According to r2SCAN+rVV10, a surface Hf atom (bonded to 6 O, and to Si of the adsorbate; 1.1 Å below the adsorbate-free surface's top heavy atom) beside the adsorbed product of the step SiCl3* → SiCl2* + Cl* (earlier: Si2Cl6 dissociates at its bond to SiCl3; SiCl3 = trichlorosilyl) on bare m-HfO2(-111) surface (areal coverage of 0.76 per square nanometer) (remark: the product may have lower forms) has a shortest bond length Hf-O of 2.03 Å, a longest bond length Hf-O of 2.35 Å and a bond length Hf-Si (to the adsorbate) of 2.84 Å.